{"compound": "unsupported 2-cation-layer (010) slab cleaved from ferroelectric o-HfO₂ (Pca21)", "system": "top and bottom surfaces each with 2 adsorbed H₂O per 26 Å² cell, polar direction c", "method": "r2SCAN+rVV10", "remark": "not checked against measurements", "relative change in interlayer spacing from the bulk value for cation layers 1 and 2 (layer 1 at the surface, mean of the two faces) [%]": -1.0}
{"compound": "unsupported 8-cation-layer (101) slab cleaved from ferroelectric o-ZrO₂ (Pca21)", "system": "c-axis polarization, 37 Å² cell, 4 H₂O added to each surface, 1 H⁺ relocated from the positively poled to the negatively poled surface", "method": "r2SCAN+rVV10", "remark": "not checked against measurements", "relative change in interlayer spacing from the bulk value for cation layers 1 and 2 (layer 1 at the positive face of the polarisation) [%]": -1.3, "relative change in interlayer spacing from the bulk value for cation layers 2 and 3 (layer 1 at the positive face of the polarisation) [%]": 0.2, "relative change in interlayer spacing from the bulk value for cation layers 3 and 4 (layer 1 at the positive face of the polarisation) [%]": -0.1, "relative change in interlayer spacing from the bulk value for cation layers 4 and 5 (layer 1 at the positive face of the polarisation) [%]": 0.2, "relative change in interlayer spacing from the bulk value for cation layers 5 and 6 (layer 1 at the positive face of the polarisation) [%]": 0.1, "relative change in interlayer spacing from the bulk value for cation layers 6 and 7 (layer 1 at the positive face of the polarisation) [%]": -0.1}